DFT results

When the Ni(110) surface carrying 17.7 adsorbed hydrogen atoms per nm², with no termination before adsorption (cell area 0.68 nm²) is calculated with r2SCAN+rVV10 (remark: from a provisional projection; its electronic state is in doubt), the pre-modification mean ICOHP of the Ni-Ni back bonds that survive, at surface Ni that becomes bonded to 1 added H is -1.05 eV and the final-state average ICOHP of the unbroken back bonds to Ni of surface Ni atoms having 1 added H neighbors is -0.98 eV.